Calculated properties

[HSE06 on r2SCAN geometries] InGaZnO₄ in a low-density amorphous state at 4.75 g/cm³, In atom (neighbours O at 2.02, 2.15, 2.17, 2.22 and 2.45 Å; H at 2.08 Å; nearest metal Ga at 2.97 Å; 2.08 Å from the defect) at interstitial H (charge 0; as H on metal; nearest metals Zn at 1.6 Å, In at 2.1 Å, Zn at 3.2 Å, In at 3.5 Å and Ga at 3.6 Å) (remark: a learned potential made the glass; the structure isn't a minimum in HSE06; this form is never the stable one in HSE06): s-orbital spin population in the atom's PAW sphere = -0.011 electrons, p-projected spin density integrated over the atomic PAW sphere = 0.001 electrons, net spin of d character in the atom's projector augmented-wave sphere = 0.017 electrons